DFT results

Crystal; System; Method; Remark; Result
a-Al2O3 (7.2 OH/nm²); "F atom (in a molecule with no bond to the surface; bonded to S; F-S 1.55 Å; one of 2 alike) of intact adsorbed SF4, coverage 0.90 per nm²"; HSE06 ΔSCF on r2SCAN+rVV10 geometries; "not checked against measurements; one small patch, and a learned potential made the glass; the surface is metastable, as it has a lower form; partly dissociated, with a bond stretched by over 18%; at best metastable, as a reacted form is lower; less sure, as electrons probably drifted into a level that the hole pulls down"; F 1s CLS (ref. F bonded to S in SF4 gas, heavy-neighbour distance 1.56 Å) -0.29 eV
bare NiSi(010), in the setting Pnma, whose b is the shortest axis; "surface Si atom (bonded to 4 Ni and Si, and to S of the adsorbate; 0.1 Å above the adsorbate-free surface's top heavy atom) beside reacted H2S (split into SH (on Si) and H (on Si)), coverage 0.89 per nm²"; r2SCAN+rVV10; "the thin slab distorts; the surface is metastable, as it has a lower form; other products may be lower"; "smallest bonded Si–Ni distance 2.27 angstrom; d_max(Si–Ni) 2.43 angstrom; internuclear distance of the silicon-silicon bond 2.49 angstrom; Si–S bond length to the adsorbate 2.16 angstrom"